formula & symmetry & theory & theoretical Eg^dir [eV] \\
\hline
HfSnSe4 & P-3m1 & HSEsol & 1.572 \\